Simulation summary

Sn-site Nb in SnPtS<sub>2</sub>Se<sub>2</sub> in P3m1, #156 (on 1 of 4 sublattice sites) was studied in PET-OMat-S+D3(BJ) (machine-learned potential), where its substitution energy equals -0.93 eV.
Within r2SCAN, Sn<sub>2</sub>ZrGeSi<sub>4</sub>O<sub>16</sub> in Fmmm, #69 (remark: doubtful: the cell and its end members may not have kept one structure) is found to have an energy of mixing ΔE<sub>mix</sub> (reference states: SnGeSi<sub>2</sub>O<sub>8</sub> and SnZrSi<sub>2</sub>O<sub>8</sub>, both in space group Pmmm) of 11.53 meV atom⁻¹.
The (11-20) facet of B<sub>3</sub>N<sub>2</sub>P in P3m1, #156 (8.3 Å slab) was studied in r2SCAN, where its calculated band gap equals 0.37 eV.
Within PBEsol, SrMgSnZrO<sub>6</sub> in I-4, #82 is found to have a cell volume per atom of 12.6 A^3/atom.